Simulation summary

[RPBE//r2SCAN+rVV10] α-cristobalite SiO2(101) surface with 4.9 single silanol groups/nm², reaction O-H* + SiH3(NMe2) → O-SiH3* + HNMe2 (first ligand exchange), lateral cell size 1.63 nm² (remark: not checked against measurements): adsorption energy before reaction (negative if bound) = -0.15 eV, reaction energy (from the separated reactants to the separated products) = -0.56 eV, reaction energy (from the separated reactants to the separated products, at the best site found) = -0.52 eV, reaction energy (from the separated reactants to the adsorbed products, before desorption) = -0.41 eV, desorption energy of the gaseous product = -0.14 eV
[RPBE//r2SCAN+rVV10] otherwise H-covered (0001) surface of 4H-SiC, reaction H2(g) + Cl* → H* + HCl(g) (exchange with a surface group; the two bonds swap partners) at a surface Si atom, next to an H-covered Si atom, in-plane cell area 0.98 nm² (remark: not checked against measurements): adsorption energy before reaction (negative if bound) = 0.01 eV, reaction energy (from the separated reactants to the separated products) = 0.64 eV, reaction energy (from the separated reactants to the adsorbed products, before desorption) = 0.69 eV, desorption energy of the gaseous product = -0.04 eV
[HSE06-D3(BJ)//r2SCAN+rVV10] hydrogen-covered silicon (001)-2×1 surface with its in-plane lattice parameter changed by −3.0%, reaction Ge2H6(g) + H* → GeH3* + GeH4(g) (exchange with a surface group; the two bonds swap partners) at a surface Si atom, lateral cell area of 2.22 nm² (remark: not checked against measurements): adsorption energy before reaction (negative if bound) = -0.49 eV, reaction energy (from the separated reactants to the separated products) = -0.27 eV, reaction energy (from the separated reactants to the adsorbed products, before desorption) = -0.51 eV, desorption energy of the gaseous product = 0.25 eV
[rev-vdW-DF2//r2SCAN+rVV10] H-terminated Si(001)-(2×1) apart from the reaction site, with one subsurface Sb atom directly below the reaction site, reaction SiHCl3(g) → SiHCl2* + Cl* (dissociative adsorption) at the two atoms of one dimer (bare Si and bare Si), lateral cell area of 2.36 nm² (remark: not checked against measurements): adsorption energy before reaction (negative if bound) = -0.39 eV, reaction energy (from the separated reactants to the product) = -1.48 eV
[ωB97M-V//r2SCAN+rVV10] ZnF2(110), ligand transfer F* + AlCl(CH3)2 → CH3* + AlFCl(CH3), which hands CH3 to a top Zn atom (originally bonded to 5 F), A = 1.65 nm² per surface cell (remark: not checked against measurements): adsorption energy before reaction (negative if bound) = -2.13 eV, reaction energy (from the separated reactants to the separated products) = 0.37 eV, reaction energy (from the separated reactants to the adsorbed products, before desorption) = -2.08 eV, desorption energy of the gaseous product = 2.45 eV, reaction energy (from the separated reactants to the separated products, in the surface's lowest form found) = 0.16 eV
[ωB97M-V//r2SCAN+rVV10] Ge(001) surface with a 2×1 surface unit cell and H termination, reaction Si3H8(g) + H* → SiH3* + Si2H6(g) (exchange with a surface group; the molecule's Si atom gives one of its own H atoms to the leaving group, and takes the surface's) at a surface Ge atom, lateral cell area of 2.56 nm² (remark: not checked against measurements): adsorption energy before reaction (negative if bound) = -0.61 eV, reaction energy (from the separated reactants to the separated products) = -0.41 eV, reaction energy (from the separated reactants to the adsorbed products, before desorption) = -0.76 eV, desorption energy of the gaseous product = 0.35 eV
[rev-vdW-DF2//r2SCAN+rVV10] AlN(10-10), with one NH2 on each top Al and one H on each top N, reaction N-AlMe(OiPr)* + NH3 → N-Al(NH2)(OiPr)* + CH4 (co-reactant's ligand exchange; following N-H* + AlMe2(OiPr) → N-AlMe(OiPr)* + CH4; the grafted Al is bonded to one N and one NH2 of the surface), 0.93 nm² cell (remark: not checked against measurements): adsorption energy before reaction (negative if bound) = -0.38 eV, reaction energy (from the separated reactants to the separated products) = -0.39 eV, reaction energy (from the separated reactants to the separated products, at the best site found) = -1.07 eV, reaction energy (from the separated reactants to the adsorbed products, before desorption) = -0.59 eV, desorption energy of the gaseous product = 0.20 eV
[RPBE//r2SCAN+rVV10] otherwise adsorbate-free GaAs(110) surface, reaction PH3(g) + CH3* → PH2* + CH4(g) (exchange with a surface group; the molecule's H atom bonds to the surface group's C atom, and the rest of the molecule stays on the surface) at a surface Ga atom, next to an H-covered As atom, in-plane cell area 1.35 nm² (remark: not checked against measurements): adsorption energy before reaction (negative if bound) = -0.21 eV, reaction energy (from the separated reactants to the separated products) = -0.67 eV, reaction energy (from the separated reactants to the adsorbed products, before desorption) = -0.49 eV, desorption energy of the gaseous product = -0.18 eV
[r2SCAN+rVV10] Al2O3(0001) (α phase, bare surface), ligand transfer O* + NbF5 → O-NbF4* + F*, which hands F to a top Al atom (originally bonded to 3 O), A = 1.37 nm² per surface cell (remark: not checked against measurements): adsorption energy before reaction (negative if bound) = -4.57 eV, reaction energy (from the separated reactants to the product) = -4.56 eV
[r2SCAN+rVV10] InP(110) surface without adsorbates, reaction HfCl4 → HfCl3* + Cl* (dissociative adsorption), lateral cell area of 1.47 nm² (remark: not checked against measurements): adsorption energy before reaction (negative if bound) = -1.48 eV, reaction energy (from the separated reactants to the product) = -1.07 eV
[RPBE//r2SCAN+rVV10] clean Si0.75Ge0.25(001)-(2×1), coherently strained to the Si lattice constant (−1.0%), reaction SiH3CH3(g) → SiH2CH3* + H* (dissociative adsorption) at the two atoms of one dimer (bare Ge and bare Ge), lateral cell area of 2.36 nm² (remark: not checked against measurements; one random arrangement of the alloy): adsorption energy before reaction (negative if bound) = 0.13 eV, reaction energy (from the separated reactants to the product) = -0.85 eV
[r2SCAN+rVV10] HfF4(100) with a single HfF4 unit added, ligand transfer F* + Si(CH3)4 → CH3* + SiF(CH3)3, which hands CH3 to the added Hf atom (originally bonded to 6 F), A = 1.52 nm² per surface cell (remark: not checked against measurements): adsorption energy before reaction (negative if bound) = -0.46 eV, reaction energy (from the separated reactants to the separated products) = 0.73 eV, reaction energy (from the separated reactants to the adsorbed products, before desorption) = -0.29 eV, desorption energy of the gaseous product = 1.02 eV
[HSE06-D3(BJ)//r2SCAN+rVV10] β-Si3N4(0001) with 6.0 OH and 6.0 NH per nm², etch step (*N)2(*NH)SiF + HCl(g) → (*N)2SiClF···*NH2 (HCl adding across the Si-N back bond (to *NH)), 1.50 nm² cell (remark: not checked against measurements; the surface is metastable, as it has a lower form): adsorption energy before reaction (negative if bound) = -0.26 eV, reaction energy (from the separated reactants to the product) = 0.83 eV
[ωB97M-V//r2SCAN+rVV10] fluorinated wz-ZnO(10-10), 11.9 F nm⁻², ligand transfer F* + BBr3 → Br* + BFBr2, which hands Br to a top Zn atom (originally bonded to 4 F and 1 O), A = 1.34 nm² per surface cell (remark: not checked against measurements; the surface is metastable, as it has a lower form): adsorption energy before reaction (negative if bound) = -1.24 eV, reaction energy (from the separated reactants to the separated products) = -1.41 eV, reaction energy (from the separated reactants to the adsorbed products, before desorption) = -2.43 eV, desorption energy of the gaseous product = 1.02 eV
[rev-vdW-DF2//r2SCAN+rVV10] α-AlF3(01-12) at its sixfold-coordinated site, ligand transfer F* + Al(CH3)3 → CH3* + AlF(CH3)2, which hands CH3 to a top Al atom (originally bonded to 6 F), A = 1.92 nm² per surface cell (remark: not checked against measurements): adsorption energy before reaction (negative if bound) = -1.62 eV, reaction energy (from the separated reactants to the separated products) = -0.09 eV, reaction energy (from the separated reactants to the adsorbed products, before desorption) = -1.79 eV, desorption energy of the gaseous product = 1.69 eV
[RPBE//r2SCAN+rVV10] Si0.5Ge0.5(100)-(2×1) slab with every dimer atom bonded to a single F, etch step (*Ge)(*GeF)(*Si)SiF + HF(g) → (*Ge)(*Si)SiF2 + *GeHF (HF breaking the Si-Ge dimer bond), initial Si site coordination: 1 F at 1.59 Å + 1 Si at 2.36 Å + 2 Ge at 2.39/2.47 Å, A_cell = 1.22 nm² (remark: not checked against measurements; one random arrangement of the alloy): adsorption energy before reaction (negative if bound) = -0.06 eV, reaction energy (from the separated reactants to the product) = -0.96 eV
[HSE06-D3(BJ)//r2SCAN+rVV10] fluorinated β-Ga2O3(010), with 11.6 F per nm², ligand transfer F* + Hhfac → hfac* + HF, which hands hfac to a top Ga atom (originally bonded to 3 F and 2 O), 1.37 nm² cell (remark: not checked against measurements; the surface is metastable, as it has a lower form): adsorption energy before reaction (negative if bound) = -1.26 eV, reaction energy (from the separated reactants to the separated products) = -0.47 eV, reaction energy (from the separated reactants to the adsorbed products, before desorption) = -1.15 eV, desorption energy of the gaseous product = 0.67 eV, reaction energy (from the separated reactants to the separated products, in the surface's lowest form found) = -0.59 eV
[rev-vdW-DF2//r2SCAN+rVV10] clean Al(111), etch step HF(g) → F (on 1 Al) + H (on 3 Al) (HF breaking its H-F bond), A = 1.10 nm² per surface cell (remark: not checked against measurements): adsorption energy before reaction (negative if bound) = -0.15 eV, reaction energy (from the separated reactants to the product) = -1.21 eV
[RPBE//r2SCAN+rVV10] amorphous InGaZnO4 with 6.9 OH per nm², etch step *In + *OH + HI(g) → *In-I + H2O(g) (HI turning OH into H2O, with its I going to In), 1.16 nm² cell (remark: not checked against measurements; one patch of a glass that a learned potential made; the surface is metastable, as it has a lower form): adsorption energy before reaction (negative if bound) = 0.16 eV, reaction energy (from the separated reactants to the separated products) = -0.90 eV, reaction energy (from the separated reactants to the separated products, at the best site found) = -1.09 eV, reaction energy (from the separated reactants to the adsorbed products, before desorption) = -1.04 eV